DFT results

Crystal	Theory	Remark	Result
the reaction Zn(C2H5)2F* → Zn(C2H5)F* + C2H5* on Ru(0001)	harmonic transition-state theory on RPBE//rev-vdW-DF2	-	log10 of the forward rate constant in s⁻¹ (200 °C) 13.0; log10 of the forward rate constant in s⁻¹ (300 °C) 13.0; log10 of the forward rate constant in s⁻¹ (400 °C) 12.9; log10 of the backward rate constant in s⁻¹ (300 °C, per site at unit coverages) 4.2
step in which adsorbed N2H4 and adsorbed Cl react to give adsorbed NH2NH and adsorbed HCl on Mo(321)	harmonic transition-state theory on rev-vdW-DF2	this method missed its lab check on barriers; only an estimate, as no saddle converged	log10 of the forward rate constant in s⁻¹ (200 °C, per site at unit coverages) -6.7; log10 of the forward rate constant in s⁻¹ (300 °C, per site at unit coverages) -3.1; log10 of the forward rate constant in s⁻¹ (400 °C, per site at unit coverages) -0.6; log10 of the backward rate constant in s⁻¹ (300 °C, per site at unit coverages) 9.8
step from cyclo[CCCH2CHCCHCHCH2]* and O* (initial state) to cyclo[CCCH2CHCCCHCH2]* and OH* (final state) on the Rh(211) facet	harmonic transition-state theory on r²SCAN+rVV10//rev-vdW-DF2	the same calculation in rev-vdW-DF2 missed its lab check on barriers; the slab's lower magnetic state isn't used	log10 of the forward rate constant in s⁻¹ (200 °C, per site at unit coverages) 0.4; log10 of the forward rate constant in s⁻¹ (300 °C, per site at unit coverages) 2.6; log10 of the forward rate constant in s⁻¹ (400 °C, per site at unit coverages) 4.2; log10 of the backward rate constant in s⁻¹ (300 °C, per site at unit coverages) -1.8